Task: estimate the GGA-PBEsol result for the band of the antisymmetric Si-C stretch of CH3 bonded to Si (mixed with the rock of CH3 bonded to Si; 2 modes per cell) at the reacting site after the step O-H* + SiMe3(NMe2) → O-SiMe3* + HNMe2 on amorphous HfO2 with 6.7 OH/nm² (A_cell = 1.2 nm²) (remark: one small patch, and a learned potential made the glass; the product may have lower forms).
Answer: average length of the stretching bonds 1.877 Å

Task: estimate the r2SCAN+rVV10 result for a surface Si atom (bonded to 3 Co and Si, and to Si of the adsorbate; level with the adsorbate-free surface's top heavy atom) beside reacted SiI4 (split into I2Si (on Co and Si) and 2 × I (on Co and Si)) on bare CoSi2(111), ending in a Si-Co-Si trilayer (coverage 0.91 per nm²) (remark: other products may be lower).
Answer: min. Si-Co bond distance 2.21 Å, largest bond length d(Si–Co) 2.35 Å, d(Si–Si) 2.57 Å and length of the Si–Si bond to the adsorbate 2.36 Å

Task: estimate the BEEF-vdW on rev-vdW-DF2 geometries result for an ordered monolayer of the thiol C6H5F9S (R-SH → RS* + H*, R = 1H,1H,2H,2H-perfluorohexyl, H* on a surface anion) on pristine anatase TiO2(101) (2.07 molecules per square nanometre, with 2 in the computational cell) (remark: not checked against measurements; protons moved, so the layer isn't quite the equation's product).
Answer: reaction energy per molecule relative to the uncoated surface and gas-phase molecules (negative = favorable) -1.02 eV

Q: What does HSE06 on r2SCAN geometries (VASP) give for O on C's site at the intrinsic stacking fault on (111) in SiC (F-43m) (charge 0) (remark: not checked against measurements; the charge may not stay on the guest; a lower structure may be missing)?
A: The segregation energy at the site closest to the fault plane (negative = bound) is 0.550 eV and the minimum segregation energy among sites near the fault, negative if attractive is 0.177 eV.

Task: estimate the PBE0-D3(BJ)/SMD//B3LYP-D4 result for the aqueous cleavage of the Si-O bond of Si(CH=CH2)(CH3)2-OSiH3 (a cluster model of a silylated oxide or low-k film) by water (helped by H3PO4) (explicit solvation by 3 further H2O, 1 mol dm⁻³ etchant, by an associative mechanism) (remark: this method missed its lab check; in ωB97M-V/SMD it lies below a neighboring minimum, so is no barrier from that side).
Answer: G_rel of the second TS (Si–O bond rupture with 2 H transfers, 25 °C, isolated reactants = 0) 103.3 kJ mol⁻¹

Task: estimate the optB88-vdW//rev-vdW-DF2 result for the surface reaction CH3CH(CH3)OH_ads → CH3C(CH3)OH_ads + H_ads on Ru(0001) with 2.0 × 10¹⁴ cm⁻² of preadsorbed CH2CHCHCH2 (lateral cell area: 1.02 nm²) (remark: the same calculation in rev-vdW-DF2 missed its lab check on clean surfaces' barriers; any barrier to entering the layer is left out).
Answer: E_TS − E(gas-phase reactant) 0.19 eV

Q: What does r²SCAN give for Y on Ge's site next to a vacancy of O in α-quartz GeO2 (P3121) (charge +1, atom: Y with 4 O at 2.05 to 2.94 Å, part of the defect)?
A: The Y Bader charge q (ground state) is 2.23 e.

Q: What does r2SCAN+rVV10 give for the reaction Al-O + HBr → Al-Br + H-O of one molecule with one Al-O bond in a-Al3O3N (at one 1.76 Å bond picked as typical, with the attacked Al bonded to 2 O and 2 N, and the leaving O to 3 Al at angles of 93° and 137° to the bond, in the product) (remark: a learned potential made the glass; other bonds change too; the attacked bond doesn't fully break)?
A: The Al–O distance for the scissile bond (attacked to departing atom) is 1.93 Å, the Al(attacked)–Br(molecule) distance is 2.72 Å, the distance between the Br of the molecule and the transferred H is 3.05 Å and the d(O_leaving–H_transferred) is 0.99 Å.